Calculated properties

Compound	System	Functional	Remark	Thermodynamic transition level ε(+1/0) relative to the 4H-SiC valence band maximum [eV]
C-for-Si substitution in the near-interface region of the SiO2/4H-SiC(11-20) stack	distance 2.3 Å from interface 1 into 4H-SiC	r²SCAN	one site in one model; one charge is only metastable; the same calculation in HSE06 missed its lab check	-0.51